1. bare amorphous HfO2, surface Hf atom (bonded to 5 O; 0.8 Å below the surface's top heavy atom): PBEsol ΔSCF on r²SCAN+rVV10 geometries (remark: its lab check passed, but had no case like this; one small patch, and a learned potential made the glass; less sure for a transition metal in a compound) Hf 4f7/2 CLS relative to the substrate component -0.41 eV